crystal; space group; functional; bulk modulus [GPa]; lab value
zinc-blende indium arsenide; -; PET-OMat-S (machine-learned potential); 49; bulk modulus = 58 GPa (cubic)
KSn2AsBr2; P-6m2; rev-vdW-DF2; 31; -
ordered Ta0.5Nb0.5S4; P422, no. 89; PET-MAD-S 1.6 (machine-learned potential); 66; -
fcc rhodium; -; r²SCAN; 283; bulk modulus = 271 GPa (fcc)
NiK2O2; I4/mmm, no. 139; PBEsol; 32; -
ordered BiSbSe1.5S0.5Te; Cm, no. 8; PET-OMAD-S+D3(BJ) (machine-learned potential); 46; -
wurtzite indium phosphide; -; SevenNet-l3i5 (machine-learned potential); 60; InP (cubic, F-43m): bulk modulus = 71 GPa
tetragonal perovskite Ti2LiLaO6; -; PBE; 180; -